Computed values

DFT (LDA) run on tetragonal Al5MoRh4 (P4/mmm, no. 123) (remark: doubtful) finished: average volume per atom = 13.2 Å³/atom